BeSiAsP [Cc] by r2SCAN → highest lattice vibrational frequency 596 cm⁻¹, highest LO phonon frequency at Γ 596 cm⁻¹, average phonon wavenumber 342 cm⁻¹, ΘD from the first moment of the phonon DOS 656 K, width of the largest phonon bandgap 66 cm⁻¹, zero-point energy (ZPE) 63.6 meV per atom
BaCa2V2O8 [R-3], hole carriers by HSE06 + spin-orbit coupling (remark: The holes are so heavy that they may hop rather than move in bands, which the calculation assumes) → thermoelectric power at 600 K and a carrier density of 1e+18 cm⁻³ 873 uV/K, thermoelectric power at 600 K and a carrier density of 1e+19 cm⁻³ 675 uV/K, thermoelectric power at 600 K and a carrier density of 1e+20 cm⁻³ 477 uV/K, thermoelectric power at 600 K and a carrier density of 1e+21 cm⁻³ 278 uV/K
LiCoPO4 [C2/c] by r2SCAN+U and HSE06 → position of the strongest infrared absorption band 929 cm⁻¹, absolute infrared intensity of the most intense band 1112 km/mol, total infrared absorption intensity 4675 km/mol, highest infrared-active longitudinal optical mode frequency 1166 cm⁻¹
In2GeSe4 [C2/m], electron carriers by r2SCAN + spin-orbit coupling (remark: The undoped crystal's own electrons and holes change the coefficient by 10 μV/K or more up to 10¹⁹ per cm³ at 600 K and up to 10²⁰ at 900 K, and the second set's often at heavier doping and lower temperature too. Those values hang on the gap, and on giving electrons and holes the same relaxation time. r2SCAN usually makes a gap too narrow. HSE06 gives these bands a gap of 0.56 eV) → thermoelectric power at 600 K and a carrier density of 1e+18 cm⁻³ -98 uV/K, thermoelectric power at 600 K and a carrier density of 1e+19 cm⁻³ -280 uV/K, thermoelectric power at 600 K and a carrier density of 1e+20 cm⁻³ -176 uV/K, thermoelectric power at 600 K and a carrier density of 1e+21 cm⁻³ -57 uV/K
chalcopyrite BeSnP2 by r2SCAN → powder SHG coefficient 25.2 pm/V, maximum SHG coefficient d for parallel pump and harmonic polarizations 34.4 pm/V, Miller's delta 0.037 pm/V
SrNiF4 [Cmc2_1] by r2SCAN+U and HSE06 → maximum energy harvesting figure of merit 25.0 GPa
AlAsTe [Pca2_1] by r2SCAN → mean Al on-site force constant 96 N/m, mean As on-site force constant 149 N/m, mean Te on-site force constant 116 N/m
BaSc2Sb2O [P4/mmm] by PBEsol + spin-orbit coupling → critical temperature Tc (Coulomb pseudopotential μ* = 0.10) 0.00 K, critical temperature Tc (Coulomb pseudopotential μ* = 0.16) 0.00 K
AgBiCu2F8 [I422] by r2SCAN → cV(298 K) 0.443 J/g·K
3R graphite (carbon), at 300 K by r2SCAN+rVV10 (remark: Its ground state's k-mesh showed a gap that its calculated bands lack, so these runs had an insulator's smearing and k-points, and their numbers may be far off; metallic, and in good metals electrons carry most of the heat; the lattice part leaves out scattering by electrons, so may be too high) → κL 990 W m⁻¹ K⁻¹, lattice thermal conductivity κ_pure of isotopically pure material 1000 W m⁻¹ K⁻¹, lattice thermal conductivity including grain-boundary scattering (100 nm grains) 250 W m⁻¹ K⁻¹, lattice heat diffusivity 620 mm²/s, isochoric heat capacity Cv 1.61 MJ/(m³ K), heat-capacity-weighted anharmonic linewidth (% of frequency) 0.22; vs measured: C (diamond, Fd-3m): thermal conductivity = 2000 W/(m K) (type I)
CaLa4Si3O13 [P6_3] by r2SCAN (remark: signs depend on the cell's orientation) → r33^ion 1.05 pm/V, r13^ion -0.83 pm/V, r41^ion -0.56 pm/V, r51^ion 0.03 pm/V
Hg2SiTe4 [I-4] by r2SCAN+rVV10 → average phonon frequency of the Hg atoms 59 cm⁻¹, average phonon frequency of the Si atoms 314 cm⁻¹, average phonon frequency of the Te atoms 104 cm⁻¹
Tb2O(SeO3)2 [P4_2/ncm], at 600 K by r2SCAN → lattice thermal conductivity κL of an individual 100 nm crystallite along the a axis 1.3 W m⁻¹ K⁻¹, lattice contribution to the thermal conductivity along b within one grain of size 100 nm 1.3 W m⁻¹ K⁻¹, c-axis lattice thermal conductivity of a single 100 nm grain 1.9 W m⁻¹ K⁻¹
Nd3NiGaS7 [P6_3] by r2SCAN → one-dimensional rms displacement of Nd atoms at 0 K 0.037 angstrom, one-dimensional rms displacement of Ni atoms at 0 K 0.047 angstrom, one-dimensional rms displacement of Ga atoms at 0 K 0.043 angstrom, one-dimensional rms displacement of S atoms at 0 K 0.051 angstrom
CaZn2N2 [P-3m1], hole carriers by r2SCAN + spin-orbit coupling → max. power factor/τ (Seebeck magnitude ≥ 100 μV/K, T = 300 K) 8.8 ×10¹⁰ W/(m K² s)
Zn2SnSiAs4 [I-4], As 3d core level, reference: arsenic, in space group 166 by r2SCAN → electron binding energy with the valence band edge Ev taken as zero 40.49 eV, core-electron binding energy shift (ΔCEBE) -1.21 eV, initial-state term of the binding energy shift ΔEB -1.48 eV, final-state screening contribution to the chemical shift 0.28 eV
RbEu2Br5 [I4/mcm] by r2SCAN+rVV10 → average phonon frequency of the Rb atoms 67 cm⁻¹, average phonon frequency of the Eu atoms 82 cm⁻¹, average phonon frequency of the Br atoms 98 cm⁻¹
Ag3O [P-31m] by HSE06 + spin-orbit coupling → Seebeck coefficient α at room temperature without doping -114 uV/K, Seebeck coefficient α at 600 K without doping -96 uV/K, Seebeck coefficient α at 900 K without doping -85 uV/K
Ba3Hf2O7 [I4/mmm] by r2SCAN → one-dimensional rms displacement of Ba atoms at 0 K 0.036 angstrom, one-dimensional rms displacement of Hf atoms at 0 K 0.027 angstrom, one-dimensional rms displacement of O atoms at 0 K 0.062 angstrom
HfIr3 [Pm-3m] by r2SCAN → vibrational free energy at 50 K 25 meV per atom, vibrational free energy at 100 K 22 meV per atom, vibrational free energy at 200 K 1 meV per atom, vibrational free energy at 298 K -32 meV per atom, vibrational free energy at 600 K -174 meV per atom, vibrational free energy at 1000 K -423 meV per atom
MnSeO4 [Pnma] by r2SCAN+U → cV(298 K) 0.561 J/g·K
K2CdSn [Cmcm], at 300 K by r2SCAN → κL 0.77 W m⁻¹ K⁻¹, lattice thermal conductivity κ_pure of isotopically pure material 0.77 W m⁻¹ K⁻¹, lattice thermal conductivity including grain-boundary scattering (100 nm grains) 0.62 W m⁻¹ K⁻¹, lattice heat diffusivity 0.71 mm²/s, isochoric heat capacity Cv 1.08 MJ/(m³ K), heat-capacity-weighted anharmonic linewidth (% of frequency) 3.7
Te2O5 [P21], holes by r2SCAN + spin-orbit coupling → thermoelectric power at room temperature and a carrier density of 1e+18 cm⁻³ 691 uV/K, thermoelectric power at room temperature and a carrier density of 1e+19 cm⁻³ 493 uV/K, thermoelectric power at room temperature and a carrier density of 1e+20 cm⁻³ 296 uV/K, thermoelectric power at room temperature and a carrier density of 1e+21 cm⁻³ 112 uV/K
GeSiSe3 [P-31m], at 300 K by r2SCAN+rVV10 → median group velocity vg of the heat carriers in the most thermally resistive direction 1.5 km s⁻¹, median lifetime of heat-carrying phonons along the direction of lowest thermal conductivity 29 ps